| Compound | Space group | Method | Remark | Maximum zone-center phonon frequency (no LO-TO splitting) [cm^-1] |
|---|---|---|---|---|
| Al2CoY | Cmcm, #63 | DFT (r2SCAN) | without LO-TO splitting | 354 |